Simulation summary

With AM05, we obtain for a neutral vacant aluminum site (site 2 of 2) in monoclinic hafnium titanium aluminum carbide (Hf4Ti2Al3C3) in C2/c, monoclinic (24-atom cell) a near-Fermi-level density of states (DOS, window half-width ≈ 0.4 eV) of 0.486 states/eV per atom.
Calculations on InBiO2 in R-3m with optB88-vdW yield a near-Fermi-level density of states (DOS, window half-width ≈ 0.4 eV) of 0.139 states/eV per atom.
Calculations on triclinic Ta2Mo3S5Se5 in P1, triclinic with MS-PBEl yield a near-Fermi-level density of states (DOS, window half-width ≈ 0.4 eV) of 0.378 states/eV per atom.
Calculations on Co2TiSnO6 in R3 with GGA-PBEsol yield a near-Fermi-level density of states (DOS, window half-width ≈ 0.4 eV) of 0.545 states/eV per atom, a spin polarisation near the Fermi level of -98.47 %, a highest spin moment of any atom of 2.512 μ_B and an energy of mixing ΔE_mix (reference states: CoTiO3 and CoSnO3, both in space group R-3) of 29.16 meV atom⁻¹.
With r²SCAN+SOC, we obtain for neutral boron in an interstitial position in cubic strontium tantalum titanium oxide (Sr4TaTi3O12) in Im-3m, cubic (40-atom cell) a near-Fermi-level density of states (DOS, window half-width ≈ 0.4 eV) of 0.230 states/eV per atom.
With HSE, we obtain for a substitutional nickel impurity at the platinum site (11-fold site) in trigonal platinum germanide (Pt2Ge) in P31m, trigonal (1 in 18) a near-Fermi-level density of states (DOS, window half-width ≈ 0.4 eV) of 0.160 states/eV per atom.
With vdW-DF-cx, we obtain for 1T-chromium disulfide a near-Fermi-level density of states (DOS, window half-width ≈ 0.4 eV) of 0.879 states/eV per atom.
With LDA, we obtain for a neutral vacant gold site in orthorhombic vanadium gold sulfide (V2AuS4) in Imm2, orthorhombic (35-atom cell) a near-Fermi-level density of states (DOS, window half-width ≈ 0.4 eV) of 0.612 states/eV per atom.
With PBEsol+SOC, we obtain for Au substituting for Pt in HfPtNi4 in F-43m (1 in 4) a near-Fermi-level density of states (DOS, window half-width ≈ 0.4 eV) of 1.073 states/eV per atom.
Calculations on CaPtP in P-6m2 with HSE yield a near-Fermi-level density of states (DOS, window half-width ≈ 0.4 eV) of 0.314 states/eV per atom.
With r²SCAN+SOC, we obtain for a substitutional germanium impurity at the gallium site (5-fold site) in orthorhombic Ca-Cu-Ga-Al compound Ca2CuGa3Al4 in C222, orthorhombic (1 in 9) a near-Fermi-level density of states (DOS, window half-width ≈ 0.4 eV) of 0.256 states/eV per atom.
Calculations on neutral carbon in an interstitial position in cubic titanium manganese ruthenium silicide (TiMnRuSi) in F-43m, cubic (32-atom cell) with r²SCAN yield a near-Fermi-level density of states (DOS, window half-width ≈ 0.4 eV) of 0.332 states/eV per atom, a spin polarisation near the Fermi level of -56.12 % and a net spin magnetization integrated over the cell of 5.961 μ_B.